Calculations on a (010)-oriented surface of ZrTiSi4 [Amm2] (d_slab = 5.4 Å) with PET-OMAD-S (machine-learned potential) yield a surface energy of 2.1 J/m2.
With MACE-MPA-0 (machine-learned potential), we obtain for the (010) surface of 2-MnP4 [P-1] (21.7 Å film) a surface energy of 0.8 J/m2.
With EAM (force field), we obtain for the (110) surface of Al2Cu [Immm] (6.8 Å film) a surface energy of 1.2 J/m2.
With WC, we obtain for a (010)-oriented surface of Ga3Al2P4As [Cm] (d_slab = 7.8 Å) (remark: doubtful: it includes the strain energy of another functional's geometry) a surface energy of 0.9 J/m2.
With vdW-DF2, we obtain for a (11-20)-oriented surface of InGaZnO4 [R3m] (d_slab = 8.3 Å) (remark: doubtful: it includes the strain energy of another functional's geometry) a surface energy of 1.1 J/m2.
With PBE, we obtain for a (10-10)-oriented surface of anti-NiAs-type NbN (d_slab = 5.1 Å) (remark: doubtful: it includes the strain energy of another functional's geometry) a surface energy of 2.1 J/m2.
Calculations on a (10-10)-oriented surface of AgPd2AuSn2 [P-3m1] (d_slab = 16.1 Å) with r²SCAN (remark: doubtful: it includes the strain energy of another functional's geometry) yield a surface energy of 0.6 J/m2.
With PW91, we obtain for a (100)-oriented surface of WP2 [C2/m] (d_slab = 11.1 Å) (remark: doubtful: it includes the strain energy of another functional's geometry) a surface energy of 1.5 J/m2.
Calculations on a (100)-oriented surface of CoNiGeSi [P21] (d_slab = 4.6 Å) with PET-OMat-S (machine-learned potential) yield a surface energy of 1.1 J/m2.
Calculations on the (010) surface of Sb4Se3Te3 [C2/m] (4.1 Å film) with MACE-MPA-0 (machine-learned potential) yield a surface energy of 0.1 J/m2.
Calculations on a (0001)-oriented surface of Li3Ga2 [R-3m] (d_slab = 9.2 Å) with WC (remark: doubtful: it includes the strain energy of another functional's geometry) yield a surface energy of 1.9 J/m2.
Calculations on a (11-20)-oriented surface of YScAlN3 [P3m1] (d_slab = 9.5 Å) with MACE-MPA-0+D3(BJ) (machine-learned potential) yield a surface energy of 2.3 J/m2.